Computed values

Ta segregant at the N-terminated Cu(111)/WC-type TaN(0001) coincidence interface (substitutional at the Cu site under greatest compression, 0.66 nm² per solute, 4:3 supercell matching, rotation 30°, in-plane strain in TaN of -0.6% and -0.6%) was studied in r2SCAN (remark: not checked against measurements; an idealized interface, with no sites tried inside the TaN; the two sides sheared, so it depends on the coverage), where its E_seg relative to a substitutional site in bulk Cu (negative if bound) equals 0.01 eV.
F-doped Σ3 (111)[1-10] symmetric tilt grain boundary of fcc Cu (0.66 nm² per solute atom) was studied in RPBE (remark: the same calculation in r2SCAN missed its lab check), where its segregation energy at the most stable site, relative to a substitutional site in bulk Cu (negative = favorable segregation) equals 0.00 eV.
Zn at the coincidence-lattice interface between Cu(111) and Si-terminated 3C-SiC(111) (solute on the most open Cu site, one per 0.72 nm², 13:9 cell match, 13.9° rotation, SiC strain -1.4% and -1.4%) was studied in r2SCAN (remark: not checked against measurements; an idealized interface, with no sites tried inside the SiC), where its E_seg relative to a substitutional site in bulk Cu (negative if bound) equals 0.06 eV.
Within RPBE, Ti at the coincidence-site-lattice interface Cu(111)/bcc Ta(110) (interfacial solute density of one atom per 0.78 nm², 14:10 surface cells in coincidence at 10.2°, tantalum layer strained by 3.1% and -2.7%) (remark: not checked against measurements; an idealized interface, with no sites tried inside the Ta) is found to have a segregation energy at the most stable site, relative to a substitutional site in bulk Cu (negative = favorable segregation) of -0.36 eV.
Within r2SCAN, Ni-segregated Cu(111)/Ru(0001) coincidence interface (interfacial solute density of one atom per 0.72 nm², 13:12 surface cells in coincidence at 16.1°, ruthenium layer strained by -2.7% and -2.7%) (remark: not checked against measurements; an idealized interface, with no sites tried inside the Ru) is found to have a segregation energy at the most stable site, relative to a substitutional site in bulk Cu (negative = favorable segregation) of -0.04 eV.
bismuth at the coincidence-lattice interface of copper (111) with the nitrogen-terminated (111) face of TiN (substitutional at the Cu site under greatest compression, 0.66 nm² per solute, 4:3 supercell matching, rotation 30°, in-plane strain in TiN of -2.4% and -2.4%) was studied in r2SCAN (remark: not checked against measurements; an idealized interface, with no sites tried inside the TiN), where its E_seg relative to a substitutional site in bulk Cu (negative if bound) equals 0.67 eV.
Mg segregant at the O-terminated Cu(111)/SiO2(0001) coincidence interface (SiO2 as α-quartz) (0.66 nm² of interface per solute atom, surface cell ratio 4:1, relative rotation 0°, residual SiO2 strain 2.8% / 2.8%) was studied in PBEsol (remark: not checked against measurements; an idealized interface, with no sites tried inside the SiO2), where its segregation energy at the most stable site, relative to a substitutional site in bulk Cu (negative = favorable segregation) equals -3.00 eV.
Within r2SCAN, bismuth at the coincidence-lattice interface of copper (111) with the oxygen-terminated (0001) face of α-phase Al2O3 (substitutional at the Cu site under greatest compression, 0.72 nm² per solute, 13:4 supercell matching, rotation 13.9°, in-plane strain in Al2O3 of -4.2% and -4.2%) (remark: not checked against measurements; an idealized interface, with no sites tried inside the Al2O3; the host has moments that may be an artifact; the solute relaxes over 1 Å off that site) is found to have an E_seg relative to a substitutional site in bulk Cu (negative if bound) of -1.69 eV.
Bi at the Cu(111)/β-Si3N4(0001) coincidence interface (0.50 nm² of interface per solute atom, surface cell ratio 9:1, relative rotation 0°, residual Si3N4 strain -0.3% / -0.3%) was studied in PBEsol (remark: not checked against measurements; an idealized interface, with no sites tried inside the Si3N4), where its segregation energy at the most stable site, relative to a substitutional site in bulk Cu (negative = favorable segregation) equals -0.95 eV.
Zn at the coincidence interface of Cu(111) with two sheets of graphene (one solute atom per 0.66 nm², matched at 12:13 surface cells, rotated by 16.1°, graphene strained by -1.5% and -1.5%) was studied in r²SCAN+rVV10 (remark: not checked against measurements; an idealized interface, with no sites tried inside the graphene), where its segregation energy at the most stable site, relative to a substitutional site in bulk Cu (negative = favorable segregation) equals -0.19 eV.
Within r2SCAN, Zr at the coincidence-type interphase boundary between (111)-oriented Cu and (0001)-oriented, Ta-terminated trigonal Ta2N (0.72 nm² of interface per solute atom, surface cell ratio 13:9, relative rotation 13.9°, residual Ta2N strain -1.2% / -1.2%) (remark: not checked against measurements; an idealized interface, with no sites tried inside the Ta2N) is found to have a segregation energy at the most stable site, relative to a substitutional site in bulk Cu (negative = favorable segregation) of -0.34 eV.